1. aminated monoclinic HfO2(001) slab with 3.8 NH2 and 3.8 OH per nm², both in bridge sites, surface N atom (bonded to 2 H and Hf, and to Cl of the adsorbate; 0.5 Å above the adsorbate-free surface's top heavy atom) beside intact adsorbed Cl2, surface coverage 0.95 nm⁻²: r²SCAN on r²SCAN+rVV10 geometries (remark: the surface is metastable, as it has a lower form; at best metastable, as a reacted form is lower; a bond of the surface opens) net Bader charge of the nitrogen atom in the ground state -1.14 e, N Bader charge (core-hole state, incl. hole charge) -1.20 e
2. clean (10-10)-oriented AlN surface, surface N atom (bonded to 4 Al, and to W of the adsorbate; 0.8 Å below the adsorbate-free surface's top heavy atom) beside reacted W(NtBu)2(NMe2)2 (split into C10H24N3W (on Al and N) and C2H6N (on Al)), surface coverage 0.59 nm⁻²: r²SCAN on r²SCAN+rVV10 geometries (remark: other products may be lower) net Bader charge of the nitrogen atom in the ground state -2.36 e, N Bader charge (core-hole state, incl. hole charge) -1.76 e
3. hydroxylated wurtzite ZnO(10-10) (OH_t 3.0 nm⁻², OH_br 3.0 nm⁻², H2O 3.0 nm⁻²), N atom (in C6H18HfN3; bonded to 2 C and Hf; one of 3 alike) of the adsorbed product of the step O-H* + Hf(NMe2)4 → O-Hf(NMe2)3* + HNMe2, surface coverage 0.75 nm⁻²: r²SCAN on r²SCAN+rVV10 geometries (remark: the product may have lower forms) net Bader charge of the nitrogen atom in the ground state -1.28 e, N Bader charge (core-hole state, incl. hole charge) -1.19 e, adsorbate Bader electron gain in the core-hole state (overstates charge transfer) 0.12, spread of the N 1s initial-state shifts across like atoms (highest minus lowest) 0.12 eV
4. bare 4H-polytype SiC(11-20), N atom (in C4H12NSi; bonded to 2 C and Si, and to Si of the surface) of reacted SiMe3(NMe2) (split into C4H12NSi (on C and Si) and CH3 (on Si)), surface coverage 0.93 nm⁻²: r²SCAN on r²SCAN+rVV10 geometries (remark: other products may be lower) net Bader charge of the nitrogen atom in the ground state -1.61 e, N Bader charge (core-hole state, incl. hole charge) -1.39 e, adsorbate Bader electron gain in the core-hole state (overstates charge transfer) 0.23